Task: estimate the r2SCAN result for Y4CuSeS2 (P2/m).
Answer: formation energy -1.70 eV/atom

Q: What does v2-sregTM give for ZrTeSe4 (C2/m) (+1.5% biaxial strain in the (100) plane)?
A: The hole effective mass (harmonic mean over directions) is 0.203 m_e.

Q: What does optB86b-vdW give for K2LaReN4 (I-4)?
A: The calculated lowest direct bandgap is 2.075 eV.

Q: What does HSE06 give for BaFePdP2 (F222) (on the lattice of BaFeNiP2)?
A: The calculated band-gap energy is 0.00 eV.

Task: estimate the SevenNet-l3i5 (machine-learned potential) result for CeCuIn2 (Cmcm) (remark: doubtful: it relaxed to a cell whose proportions differ from the given one's by over 8%).
Answer: atomic volume 23.0 Å^3/atom

Task: estimate the PBEsol result for BaCd3O4 (Cmmm).
Answer: atomic volume 17.7 Å^3/atom

Task: estimate the MACE-MPA-0 (machine-learned potential) result for KLaSn2O6 (I-42m) (+1% biaxial strain in the (001) plane).
Answer: total energy per atom referenced to zero strain 2.015 meV per atom and mean biaxial stress (tension positive) 2.330 GPa

Q: What does PBEsol give for NbW4V5 (P4/mmm)?
A: The VRH shear modulus G is 58.66 GPa, the polycrystalline Young's modulus (Hill) is 162.9 GPa, the elastic tensor component C11 is 373.8 GPa, the elastic tensor component C12 is 182.7 GPa, the elastic tensor component C13 is 179.4 GPa and the elastic tensor component C33 is 366.9 GPa.

Q: What does MACE-MPA-0 (machine-learned potential) give for Y7Ni2TeSe (Imm2) (-1% uniaxial strain along [001])?
A: The total energy per atom referenced to zero strain is 0.522 meV per atom and the uniaxial stress (tension positive) is -0.648 GPa.

Q: What does r2SCAN give for Co2PtPd (P4/nmm)?
A: The atomic volume is 13.2 Å^3/atom.

Q: What does mBEEF give for LiScPdGe (P4222)?
A: The DOS near EF (about ±0.4 eV) is 0.471 states/eV per atom.

Q: What does PBEsol give for BaCu3Si (P4/nmm)?
A: The bulk modulus B0 is 75 GPa.

Task: estimate the PET-OMat-S (machine-learned potential) result for SiCoGe (Pnma) (+2% uniaxial strain along [010], other dimensions held).
Answer: total energy per atom referenced to zero strain 3.237 meV per atom and uniaxial stress (tension positive) 3.443 GPa

Task: estimate the HLE17 result for ordered Cs0.5Na0.5O (C2/c).
Answer: calculated lowest direct bandgap 3.408 eV

Task: estimate the r2SCAN+SOC result for W2MoCo2Ni7 (C2/m) (-4.5% biaxial strain in the (010) plane).
Answer: calculated band-gap energy 0.00 eV

Q: What does r2SCAN give for Ag6SO6 (R-3)?
A: The atomic volume is 13.2 Å^3/atom.